DFT results

Calculations on Rh3P2 in P-4m2 with r2SCAN yield a shear modulus of 66 GPa and an elastic modulus of 180 GPa.